Computed values

[r2SCAN] rhombohedral Zr₃ScO₃N₃ (space group R3̄): calculated Eg = 2.8 eV
[r2SCAN] ScIn3O3 (space group R-3): formation energy from the elements = -1.9 eV/atom